Calculated properties

## Sn$_2$HfOF$_6$ (#2)
r2SCAN+rVV10 results
theoretical density: 5.43 g/cc
energy above the convex hull of competing phases: 55 meV/atom
cohesion energy: 5.21 eV atom⁻¹

## BeP$_2$O$_5$F$_2$ (#57)
r2SCAN+rVV10 results
theoretical density: 2.17 g/cc
energy above the convex hull of competing phases: 86 meV/atom
cohesion energy: 5.28 eV atom⁻¹

## ordered Na$_{0.25}$Li$_{0.75}$N (#6)
DFT-r2SCAN results
theoretical density: 2.11 g/cc
energy above the convex hull of competing phases: 25 meV/atom
cohesion energy: 3.42 eV atom⁻¹
density of states at the Fermi energy: 0.19 per eV per atom

## AlV(BO3)2 (R-3)
DFT-PBE results
theoretical density: 3.75 g/cc
energy above the convex hull of competing phases: 41 meV/atom
cohesion energy: 6.49 eV atom⁻¹